Calculated properties

Formula  Symmetry  Method  Result
monoclinic dithionitronium hexafluoroarsenate  C2/m  r2SCAN+rVV10  C46 -1.0 GPa
triclinic FeGa2Se3S  P1  r2SCAN meta-GGA  C24 2.5 GPa; C25 -0.1 GPa; C26 -2.5 GPa; C34 2.4 GPa; C35 2.8 GPa; C36 -1.1 GPa